DFT results

According to PBEsol on HSE06 geometries, titanium replacing hafnium neighboring yttrium replacing hafnium in monoclinic HfO2 (charge 0, spin 1/2, about C1 symmetry, nucleus: Ti with 6 O at 1.84 to 2.15 Å, part of the defect, 2.79 Å from the atom with the most spin) (remark: not checked against measurements; a lower, rearranged state exists) has a C_Q(⁴⁷Ti) of -16.0 MHz.

According to r²SCAN on HSE06 geometries, nickel replacing titanium in anatase (TiO2) (charge +1, spin 1/2, about Cs symmetry, nucleus: Ti with 6 O at 1.87 to 2.39 Å, 2.39 Å from the atom with the most spin) (remark: not checked against measurements; a lower, rearranged state exists) has a C_Q(⁴⁷Ti) of 32.9 MHz.

At the PBEsol on HSE06 geometries level, sulfur replacing carbon neighboring titanium replacing silicon in 4H-SiC in No. 186 (4H polytype, charge 0, spin 1, on the quasi-cubic site of C and the quasi-cubic site of Si, about C3v symmetry, nucleus: Ti with 4 C at 2.05 to 2.50 Å and 1 S at 2.31 Å, part of the defect and with the most spin) (remark: not checked against measurements) shows a C_Q(⁴⁷Ti) of 25.2 MHz.

At the PBEsol on HSE06 geometries level, ruthenium replacing titanium in antiferrodistortive SrTiO3 (charge 0, spin 1, about C1 symmetry, nucleus: Ti with 6 O at 1.87 to 2.04 Å, 3.92 Å from the atom with the most spin) (remark: not checked against measurements; some of the distortion may be the host's own) shows a C_Q(⁴⁷Ti) of 12.6 MHz.

According to DFT-HSE06, titanium replacing zirconium neighboring an oxygen interstitial in monoclinic ZrO2 in No. 14 (charge -1, spin 1/2, about C1 symmetry, nucleus: Ti with 7 O at 1.84 to 2.61 Å, part of the defect, 3.64 Å from the atom with the most spin) (remark: not checked against measurements; this charge is never the stable one; the sign means little, as η is near 1) has a C_Q(⁴⁷Ti) of -26.1 MHz and a quadrupolar asymmetry parameter η_Q of 0.96.